In1 N1 Sc2 in P6_3/mmc / hybrid DFT (HSE06) / mass density: 5.32 g/cc / energy relative to competing phases: 32 meV/atom
olivine-type Ca2GeO4 / r²SCAN+U / mass density: 3.56 g/cc / energy relative to competing phases: -34 meV/atom; vs experimental value: density 3.53 g/cm³ (γ, olivine type)